Computed values

At the GGA-PBE level, B12Ge2C (Cm) (remark: doubtful: it includes the strain energy of another functional's geometry) shows a mixing energy relative to B4C and B4Ge in the Cm structure of -6.640 meV atom⁻¹.